Calculated properties

| Crystal | Symmetry | Functional | Result |
|---|---|---|---|
| Hf₃SeTe₂ | #155 | r2SCAN meta-GGA | frequency of the lowest Γ-point optical mode (negative values denote imaginary frequencies) 92.99 cm^-1 |
| AsF₂O₂Sb | #1 | r2SCAN50 | calculated E_gap 7.2 eV |